NaLiCaBr4 in Imma by r2SCAN+rVV10 → electrons per atom (filled shells, Br 4p) 5.7, band centre from the valence band top (filled shells, Br 4p) -1.17 eV
La2NiSnO6 in P21/c by r2SCAN+U → bulk over shear modulus 2.29, longitudinal sound speed 5.95 km/s, transverse sound speed 3.13 km/s, mean sound speed 3.50 km/s, Debye temperature 443 K, minimum lattice thermal conductivity 1.2 W/(m K)
rhombohedral Mg4Pt5Sb4 in R3m, No. 160 by DFT-r2SCAN → absorption of a small sphere in water (400 to 700 nm) 19 μm²/μm³, absorption of a small sphere in water (700 to 1350 nm) 7.8 μm²/μm³
hexagonal ScCuSn in P6_3mc, No. 186 by DFT-r2SCAN → electrons per atom (filled shells, Sn 5p) 3.5, band centre from the Fermi level (filled shells, Sn 5p) -2.97 eV